Calculated properties

A (110)-oriented surface of LAH (LiAlH4) in P-43m, no. 215 (11.3 Å thick) was studied in GGA-PBEsol, where its calculated band gap Eg equals 3.58 eV.
Within r2SCAN+rVV10, a neutral W-on-Mo antisite in NbWMo2Se8 in P-6m2 (36-atom cell) is found to have a near-Fermi-level density of states (DOS, window half-width ≈ 0.4 eV) of 0.226 states/eV per atom.
Sr2HfTiO6 in P4/mmm, no. 123 was studied in GGA-PBEsol, where its V/N equals 12.7 Å³/atom.
A (111)-oriented surface of elemental silver (Ag) in Fm-3m, no. 225 (12.0 Å thick) was studied in GGA-PBEsol, where its near-Fermi-level density of states (DOS, window half-width ≈ 0.2 eV) equals 0.290 states/eV per atom.